DFT results

## IGZO (R3m, No. 160), Ca$_\text{Zn}$ center, modeled as ordered, uncharged defect
DFT-HSE06 results
remark: its small supercell probably lowers the symmetry
on-site force constant of Ca along the softest direction: 12.3 eV/Å²
intermediate principal value of the onsite force-constant tensor Φ$_{ii}$ of the calcium atom: 12.4 eV/Å²
Ca self-force constant along the stiffest principal axis: 15.0 eV/Å²

## beta-trisilicon tetranitride (P6$_3$/m, No. 176), Ca$_\text{Si}$ center, in the q = -2 charge state
DFT-r2SCAN results
on-site force constant of Ca along the softest direction: 15.2 eV/Å²
intermediate principal value of the onsite force-constant tensor Φ$_{ii}$ of the calcium atom: 18.7 eV/Å²
Ca self-force constant along the stiffest principal axis: 24.3 eV/Å²

## 3C-SiC (F-43m), Ca on C's site, charge +3, 1 unpaired electron, Ca relaxed off the site
DFT-PBEsol results
remark: from a small supercell, whose images affect the defect strongly
on-site force constant of Ca along the softest direction: 4.3 eV/Å²
intermediate principal value of the onsite force-constant tensor Φ$_{ii}$ of the calcium atom: 12.9 eV/Å²
Ca self-force constant along the stiffest principal axis: 20.7 eV/Å²